RPBE//r2SCAN+rVV10 gives the reaction O-H* + ZnEt2 → O-ZnEt* + C2H6 (first ligand exchange) on GaN(0001), with OH on three in four of the top Ga atoms and H2O on the rest (cell cross-section 1.05 nm² parallel to the surface) (remark: not checked against measurements; other bonds change too; the polar slab has an unscreened field) an E(separated products) − E(separated reactants) of -1.62 eV, a reaction energy ΔE, separated reactants → adsorbed products (before desorption) of -1.49 eV and a desorption energy of the gaseous product of -0.13 eV. rev-vdW-DF2 predicts that the conversion of surface-bound H2O to surface-bound OH and one H adatom on Rh(211) with acac preadsorbed at an areal density of 1.7 nm⁻² (1.78 nm² cell, acac: acetylacetonate) (remark: not checked against measurements) has an energy change of the surface reaction, each species adsorbed on its own of -0.25 eV.